Crystal  Symmetry  System  Method  Result
Ni$_{3}$Pt  C2/m, monoclinic  uniaxial strain ∥ [010]: +2%  SevenNet-0 (machine-learned potential)  energy relative to the unstrained cell 3.033 meV/atom; uniaxial stress, positive in tension 3.652 GPa
S$_{4}$Se$_{2}$TiZr$_{2}$  P$\bar{3}$m1, trigonal  -  PBE+D3(BJ)  formation energy -1.46 eV/atom
HgSSeZn  R3m, rhombohedral  uniaxial [0001] strain of -3.6%, laterally clamped  Stillinger-Weber (force field)  lowest optical phonon at the zone centre (negative if imaginary) 75.03 cm⁻¹
PbSi$_{3}$  Fmm2, orthorhombic  -  optB88-vdW  volume 27.1 Å³/atom